DFT results

hybrid DFT (HSE06) gives Hf-site W in t-HfO2 (1 in every 16 substituted) (remark: doubtful: two programs disagree under PBEsol) a largest on-site spin moment of 1.149 Bohr magnetons.

hybrid DFT (HSE06) predicts that the (010) surface plane of RhZnLa2O6 [P21/c, monoclinic] (film thickness 5.7 Å) has a largest on-site spin moment of 0.571 Bohr magnetons.

r2SCAN+D3(BJ) predicts that CuSiO3 [Pmma, orthorhombic] (remark: not the ground state) has a largest on-site spin moment of 0.722 Bohr magnetons.

hybrid DFT (HSE06) predicts that the (010) surface plane of Mn2La3N5 [Immm, orthorhombic] (film thickness 3.7 Å) (remark: not the ground state) has a largest on-site spin moment of 3.128 Bohr magnetons.

HSE03 gives the (110) surface of Ni2Ge3O8 [C2/m] (9.8 Å film) a largest on-site spin moment of 1.741 Bohr magnetons.

r2SCAN+rVV10 gives Mn2SCl2 [C2/m, monoclinic] a largest on-site spin moment of 4.462 Bohr magnetons.

DFT-PBEsol gives the (010) surface of NbCo6Al5 [Cmmm] (6.1 Å film) (remark: doubtful) a largest on-site spin moment of 0.123 Bohr magnetons.

vdW-DF-cx gives MnTl2Br6 [Fm-3m, cubic] a largest on-site spin moment of 2.822 Bohr magnetons.